{"formula": "TlCu(CO₃)(OH)", "sg": "P6₃/m", "xc": "r²SCAN+U+rVV10", "net magnetic moment μ [μB per atom]": 0.1}
{"formula": "AgScV₂O₇", "sg": "C2", "xc": "r²SCAN shifted to the HSE06 gap", "refractive index at 589 nm in a direction 20° from the a axis": 2.11, "RI at 589 nm (along b)": 2.20, "RI at 589 nm (34° from the c axis)": 2.31}
{"formula": "BaTaSbS₆", "sg": "P312", "xc": "r²SCAN+rVV10", "closest Ta–S contact distance [Å]": 2.44, "closest Sb–S contact distance [Å]": 2.51, "closest Ba–S contact distance [Å]": 3.16}
{"formula": "TlTe2O6", "sg": "Fd-3m", "xc": "r²SCAN", "R(450 nm) [%]": 6, "R(550 nm) [%]": 1, "R(633 nm) [%]": 13, "R(650 nm) [%]": 21}